Simulation summary

HfO2/SiO2 on Si0.75Ge0.25(001) strained to Si, added S atom (bonded to 1 Si at 2.04 Å; 0.4 Å into the amorphous SiO2 from the Si0.75Ge0.25/SiO2 interface at the channel's upper face) at a Si dangling bond (backed by one Ge, one O and one Si) with added S (charge -1; 0.2 Å into the Si0.75Ge0.25 from the Si0.75Ge0.25/SiO2 interface at the channel's upper face) in a stack / r2SCAN ΔSCF on HSE06 geometries (remark: atoms' shifts narrowly missed their lab check; one small model of the interface; the alloy is an ordered stand-in) / S 2p3/2 core-level energy below the Si₀.₇₅Ge₀.₂₅ valence band maximum, with one-point calibration to experiment 159.52 eV
amorphous InGaZnO₄ with an amorphous SiO₂ overlayer, added S atom (bonded to 3 In at 2.47 to 2.58 Å and 1 Zn at 2.56 Å; 1.5 Å into the amorphous InGaZnO4 from the interface) at an O vacancy with added S (charge 0; 1.5 Å into the amorphous InGaZnO4 from the interface) in a stack / HSE06 ΔSCF (remark: atoms' shifts narrowly missed their lab check; one small model of the interface) / S 2p3/2 core-level binding energy referenced to the a-InGaZnO₄ VBM (calibrated against one experimental line) 159.75 eV
β-Ga₂O₃ (010) surface without adsorbates, S atom (in SH; bonded to H, and to 2 Ga of the surface) of reacted H2S (split into SH (on Ga) and H (on O)), at a coverage of 0.73/nm² / r2SCAN ΔSCF on r2SCAN+rVV10 geometries (remark: its lab check passed, but had no case like this; the surface is metastable, as it has a lower form; other products may be lower) / EB(S 2p3/2) (adsorbate-free surface E_vac = 0, calibrated to one experimental line) 168.97 eV
SiO₂ on polar GaN surfaces, added S atom (bonded to 3 Ga at 2.22 to 2.25 Å; 0.4 Å into the GaN from the interface at the N face (000-1) of GaN) at an N dangling bond (backed by three Ga) with S in place of the N (charge 0; 0.4 Å into the GaN from the interface at the N face (000-1) of GaN) in a stack / r2SCAN ΔSCF on HSE06 geometries (remark: atoms' shifts narrowly missed their lab check; one small model of the interface) / S 2p3/2 core-level energy below the GaN valence band maximum, with one-point calibration to experiment 160.58 eV
Ge(100)-2×1 surface saturated with H–Ge–Ge–SH dimers, all oriented the same way within a row, surface S atom (bonded to H and Ge, and to Al of the adsorbate; 0.2 Å below the adsorbate-free surface's top heavy atom) beside the adsorbed product of the step S-H* + AlMe3 → S-AlMe2* + CH4, at a coverage of 0.78/nm² / HSE06 ΔSCF on r2SCAN+rVV10 geometries (remark: its lab check passed, but had no case like this; the product may have lower forms) / EB(S 2p3/2) (adsorbate-free surface E_vac = 0, calibrated to one experimental line) 168.01 eV